Compound	Symmetry	Theory	Result
BiLiSc	F4̄3m, #216	DFT (r2SCAN)	bulk modulus B_0 49 GPa
BaGe₃O₁₇Si₂Y₄	P2₁/m, #11	hybrid DFT (HSE06)	calculated minimum direct energy gap 5.97 eV; density 4.56 g/cm3; energy relative to competing phases 10 meV atom⁻¹